Simulation summary

[HSE06] N_O in a stack of (010)-oriented m-HfO₂ between (001)-oriented TiN electrodes with an O excess of 3.7 nm⁻², interface #1, 7.3 Å from the electrode's outermost atomic layer, in the monoclinic phase of HfO₂, CN = 3 (Hf), 9.4×10¹³/cm² (remark: one site in one model; not checked against measurements): defect formation energy at the electrode Fermi level, referenced to N₂ and O₂ molecules = 3.93 eV